{"formula": "TaW3Si8", "sg": "P4/mmm", "xc": "r2SCAN meta-GGA", "average volume per atom [A^3/atom]": 13.7}
{"formula": "LiCuMoO4", "sg": "I-4", "xc": "DFT (PBE)", "average volume per atom [A^3/atom]": 14.0}